First-principles data

With DFT (PBEsol), we obtain for a (111) superlattice composed of the perovskites SrTiO3 and LaScO3 (alternating layers 1 and 1 cation planes thick, mechanically free) (remark: not checked against measurements) an energy relative to 0.5 perovskite SrTiO3 + 0.5 perovskite LaScO3 of 14.2 meV per formula unit.